{"formula": "cubic InSbZr6", "sg": "Pm-3", "xc": "DFT (r2SCAN)", "bulk modulus [GPa]": 105}
{"formula": "hexagonal NiTc7", "sg": "P-6m2", "case": "spin-orbit: if heavy", "xc": "isotropic Eliashberg theory in r2SCAN", "superconducting temperature by isotropic Eliashberg theory [K]": 12.6}
{"formula": "monoclinic C6NbTi5", "sg": "C2/m", "xc": "DFT (r2SCAN)", "density [g/cm³]": 5.42, "energy above competing phases [meV/atom]": -3, "cohesive energy [eV/atom]": 7.24, "states at Fermi level [per eV per atom]": 0.19}
{"formula": "rhombohedral InLiTe2", "sg": "R-3m", "xc": "r2SCAN+rVV10", "volume [Å³/atom]": 27}
{"formula": "cubic KO6Sb2Ta", "sg": "Pa-3", "case": "gap: G0W0, wavelength: 193, period: 100, width: 30, height: 150", "xc": "Meep, on r2SCAN with the gap of G0W0@r2SCAN", "wire-grid extinction ratio at 193 nm [dB]": 33.7, "wire-grid transmittance at 193 nm [%]": 25}
{"formula": "NaTl-type LiZn", "xc": "DFT (r2SCAN)", "density [g/cm³]": 4.24, "energy above competing phases [meV/atom]": -21, "cohesive energy [eV/atom]": 1.73, "states at Fermi level [per eV per atom]": 0.29}
{"formula": "Ti2Ru3Ge", "sg": "P-3m1", "xc": "DFT (r2SCAN)", "shear modulus [GPa]": 131, "Young's modulus [GPa]": 332}
{"formula": "Sc2CSb", "sg": "R-3m", "xc": "DFT (r2SCAN)", "net moment [μB/atom]": 0.0}